When Cr (space group Im-3m) is calculated with LDA, the density of states within about 0.2 eV of the Fermi level is 0.685 states/eV per atom, the mean Fermi velocity is 5.542 10⁵ m/s, the shear modulus (Hill average) is 134.3 GPa, the Young's modulus (Hill average) is 350.7 GPa, the elastic constant C11 is 561.0 GPa and the elastic constant C12 is 170.2 GPa. Experimentally, it has a shear modulus of 115 GPa (polycrystal, 298 K), a Young's modulus of 279 GPa (bcc), a C11 of 347 GPa and a C12 of 68 GPa (bcc, single crystal, 300 K, adiabatic).